Computed values

crystal  space group  method  Debye temperature from elastic wave velocities [K]
AgPt2Sc  I4/mmm  PBEsol  305.0